DFT results

MgHg₂ZnTe₄ (#115) was studied in DFT (PBEsol) (remark: without LO-TO splitting), where its maximum zone-center phonon frequency (no LO-TO splitting) equals 269 1/cm.
Within PET-OMAD-S+D3(BJ) (machine-learned potential), CuHg₂AlTe₄ (#31) (remark: without LO-TO splitting) is found to have a maximum zone-center phonon frequency (no LO-TO splitting) of 318 1/cm.